At the LDA level, the (010) surface of SrMgF4 in Cmc21 (7.4 Å film) shows a valence band maximum below the vacuum level of 8.11 eV.
According to PBEsol, the (11-20) surface of CuInPI in R3m (6.2 Å film) has a valence band maximum below the vacuum level of 4.83 eV.
According to PBE, the (11-20) face of Al3As3In2P2 in R3m, #160 (film thickness 4.1 Å) has a valence band maximum below the vacuum level of 5.56 eV.
At the PBEsol level, the (010) face of Ge2SeTe in Cm, #8 (film thickness 10.1 Å) shows a valence band maximum below the vacuum level of 4.73 eV.